Computed values

Compound	Case	Method	Shortest Co-Al distance from the solute [Å]	Shortest Co-Ru distance from the solute [Å]	Q_Bader(Co solute) [e]	Hirshfeld magnetic moment on the Co solute atom [Bohr magnetons]	Voronoi volume VV of solute Co [Å3]
Co_Ru substitution at the CSL Σ7 (321)[-111] symmetric tilt boundary in RuAl (CsCl structure)	lowest-energy site, one solute atom per 1.00 nm²	DFT-r2SCAN	2.45	2.57	-1.27	1.31	12.5